First-principles data

At the r²SCAN+rVV10 level, a surface Hf atom (bonded to 6 O, and to O of the adsorbate; 1.1 Å below the adsorbate-free surface's top heavy atom) beside the adsorbed product of the step MoO2Cl2 → MoO2Cl* + Cl* on HfO2(-111) (monoclinic, clean surface) (surface coverage 0.76 nm⁻²) (remark: the product may have lower forms) shows a shortest Hf–O bond of 2.03 Å, a longest Hf–O bond of 2.22 Å and a Hf(surface)-O(adsorbate) bond distance of 2.29 Å.